Simulation summary

| Crystal | System | Functional | Remark | E_top − E_top(clean surface) for the proposed reaction path, both vs. gas phase [eV] |
|---|---|---|---|---|
| dissociation of adsorbed CoH(PF3)4 into adsorbed Co(PF3)4 and H on Co/Si-terminated CoSi(100) at a preadsorbed Si coverage of 12.8 nm⁻² | slab cell with a surface area of 1.56 nm² | optB88-vdW//rev-vdW-DF2 | the same calculation in rev-vdW-DF2 missed its lab check on clean surfaces' barriers; no saddle was found on the path; the clean surface's cell may differ in width; the clean surface's value is doubtful | 0.09 |